First-principles data

Crystal & Symmetry & Functional & Volume [Å³ per atom] \\
\hline
cubic AlNaCs₂H₆ & Fm3̄m & r2SCAN+D3(BJ) & 15.5 \\
rhombohedral Zn₄Cd₃S₆Se & R3m & optPBE-vdW & 23.4 \\